Calculated properties

compound	space group	case	method	result
PuWC2	Pnma	(001) surface, ending in C over W	r2SCAN	vertical relaxation of surface carbon (negative towards the centre of the slab) -0.19 Å
Cu2BaTe2(210) surface	Pnma, No. 62	Cu termination above Cu and Ba	r²SCAN+rVV10	vertical relaxation of surface copper (negative towards the centre of the slab) -0.87 Å
NdCoGe3	I4mm	(100) surface, ending in NdCoGe3 over NdCoGe3	r2SCAN	vertical relaxation of surface neodymium (negative towards the centre of the slab) -0.18 Å; vertical relaxation of surface germanium (negative towards the centre of the slab) 0.10 Å; vertical relaxation of surface cobalt (negative towards the centre of the slab) -0.19 Å
Al4Mo2Yb(100) surface	I4/mmm, No. 139	2 Al termination above YbMo2	r2SCAN	vertical relaxation of surface aluminum (negative towards the centre of the slab) -0.01 Å
Ca10P6O24Te(10-11) surface	P-3, No. 147	O (out of CaO2) termination above Ca (out of CaO), O (out of CaO), O, PO, CaO (out of CaO2) and PO2	r2SCAN	vertical relaxation of surface oxygen (negative towards the centre of the slab) -0.34 Å
Pt2LaSi2(100) surface	P4/nmm, No. 129	Pt2LaSi2 termination above Pt2LaSi2	r2SCAN	vertical relaxation of surface lanthanum (negative towards the centre of the slab) -0.03 Å
6H-Ru2InBa3O9(10-10) surface	-	half a plane of Ba2In2 termination above O	r2SCAN	vertical relaxation of surface barium (negative towards the centre of the slab) -0.25 Å; vertical relaxation of surface indium (negative towards the centre of the slab) 0.14 Å
Ba5Sb3F(112) surface	I4/mcm, No. 140	half a plane of Ba2F2 termination above Ba	r²SCAN+rVV10	vertical relaxation of surface barium (negative towards the centre of the slab) -0.40 Å; vertical relaxation of surface fluorine (negative towards the centre of the slab) -0.20 Å
GaY3S6(110) surface	Cmc2_1, No. 36	S termination above Y	r2SCAN	vertical relaxation of surface sulfur (negative towards the centre of the slab) -0.05 Å
MoSrBa2O6(31-1) surface	C2/m, No. 12	O termination above O and O	r2SCAN	vertical relaxation of surface oxygen (negative towards the centre of the slab) -0.41 Å
ZrCuKSe3(001) surface	Cmcm, No. 63	half a plane of KCuSe termination above Se	r2SCAN	vertical relaxation of surface potassium (negative towards the centre of the slab) -0.42 Å; vertical relaxation of surface selenium (negative towards the centre of the slab) 0.19 Å; vertical relaxation of surface copper (negative towards the centre of the slab) -0.26 Å
PN2H(010) surface	P2_12_12_1, No. 19	H termination above N and N	r2SCAN	vertical relaxation of surface hydrogen (negative towards the centre of the slab) 0.55 Å
CaCoSi2O6	C2/c	(110) surface, ending in O (out of SiO2) over SiO (out of SiO2) and O	r²SCAN+U	vertical relaxation of surface oxygen (negative towards the centre of the slab) -0.40 Å
ScVO3	Pnma	(001) surface, ending in O over 2 O and Sc	r²SCAN+U	vertical relaxation of surface oxygen (negative towards the centre of the slab) -0.98 Å
LaPdGa	Pnma	(101) surface, ending in La over Pd, La and Ga	r2SCAN	vertical relaxation of surface lanthanum (negative towards the centre of the slab) -0.19 Å
PtCo2(001) surface	C2/m, No. 12	half a plane of Co termination above Pt	r2SCAN	vertical relaxation of surface cobalt (negative towards the centre of the slab) -0.37 Å
SnHf2Y(001) surface	Cmcm, No. 63	SnHf2Y termination above SnHf2Y	r2SCAN	vertical relaxation of surface yttrium (negative towards the centre of the slab) -0.06 Å; vertical relaxation of surface hafnium (negative towards the centre of the slab) -0.09 Å; vertical relaxation of surface tin (negative towards the centre of the slab) 0.00 Å
PtRh2Zr(100) surface	P4/mmm, No. 123	half a plane of RhPt termination above ZrRh	r2SCAN	vertical relaxation of surface rhodium (negative towards the centre of the slab) -0.26 Å; vertical relaxation of surface platinum (negative towards the centre of the slab) -0.21 Å
Mo3NaSe3(11-20) surface	P6_3/m, No. 176	Se (out of MoSe) termination above Se, Mo (out of MoSe) and Mo	r2SCAN	vertical relaxation of surface selenium (negative towards the centre of the slab) -0.01 Å
Al2InN3(110) surface	Cmc2_1, No. 36	InAlN termination above N	r2SCAN	vertical relaxation of surface indium (negative towards the centre of the slab) -0.07 Å; vertical relaxation of surface nitrogen (negative towards the centre of the slab) -0.02 Å; vertical relaxation of surface aluminum (negative towards the centre of the slab) -0.25 Å
MgZnTe2	R3m	(11-20) surface, ending in MgZnTe2 over MgZnTe2	r²SCAN+rVV10	vertical relaxation of surface magnesium (negative towards the centre of the slab) -0.40 Å; vertical relaxation of surface zinc (negative towards the centre of the slab) -0.63 Å
khatyrkite (Al2Cu)	-	(101)-oriented surface, Al termination above Cu	r2SCAN	vertical relaxation of surface aluminum (negative towards the centre of the slab) -0.10 Å
Nb2BN	Cmcm	(010) surface, ending in N over Nb	r2SCAN	vertical relaxation of surface nitrogen (negative towards the centre of the slab) 0.01 Å
MgBi2S4(31-2) surface	C2/m, No. 12	S termination above Bi	r2SCAN	vertical relaxation of surface sulfur (negative towards the centre of the slab) 0.05 Å